Computed values

PBEsol run on oxygen-deficient layered hexagonal ZnO (no buckling allowed) with Li at a cation fraction of 8.33% compensated by vacancies at 4.17% of the oxygen positions, zero external stress, random alloy modelled by one Zn44Li4O46 SQS (remark: not checked against measurements) finished: relative energy with respect to the wurtzite phase = 91.6 meV per formula unit